DFT results

As1 Co1 O6 V1 (P42nm, #102)
functional: GGA-PBE
E_form: -1.49 eV per atom

CaYCdIn (F-43m)
functional: r2SCAN meta-GGA
average volume per atom: 26.9 Å3/atom

Cl1 I2 O3 Sm3 (Cmme, #67)
functional: GGA-PBE
average volume per atom: 27.3 Å3/atom

Pb1 Rh3 S2 Tl1 (R-3m, #166)
functional: r2SCAN meta-GGA
D_calc: 9.82 g cm⁻³
energy relative to the most stable decomposition products: 25 meV per atom
DOS at EF: 0.24 per eV per atom

Be2 Hf1 Ni3 (Imma, #74)
functional: r2SCAN meta-GGA
D_calc: 9.24 g cm⁻³
energy relative to the most stable decomposition products: 4 meV per atom
atomisation energy per atom: 5.12 eV per atom
DOS at EF: 0.41 per eV per atom

B1 F8 Nb1 (P-421m, #113)
functional: r2SCAN meta-GGA
D_calc: 2.86 g cm⁻³
energy relative to the most stable decomposition products: 49 meV per atom
atomisation energy per atom: 5.12 eV per atom

Co7 Ga2 Ge2 Nb4 (P-421m, #113)
functional: r2SCAN meta-GGA
largest atom-resolved magnetic moment: 1.43 μ_B
magnetic polarization J: 0.40 T
magnitude of the spin polarization at the Fermi level: 100 %
energetic preference for ferromagnetism over the lowest-lying alternative ordering: 42 meV per magnetic atom

Na2SrSn4 (Cmcm)
functional: GGA-PBE
E_form: -0.23 eV per atom

B1 Re2 Si2 Y2 (I4/mmm, #139)
functional: r2SCAN meta-GGA
D_calc: 8.22 g cm⁻³
energy relative to the most stable decomposition products: 115 meV per atom
atomisation energy per atom: 6.11 eV per atom

chalcopyrite ZnSiP2 (I-42d)
functional: DD-r²SCANH with spin-orbit coupling
calculated band gap: 2.04 eV
measured: band gap 2.07 eV (chalcopyrite)

MgFe2Cu6Ge4 (P6/mmm)
functional: r2SCAN meta-GGA
E_form: 0.13 eV per atom

Co2 Cs3 O5 (C2, #5)
functional: r²SCAN+U
magnetic moment: 0.00 Bohr magnetons per atom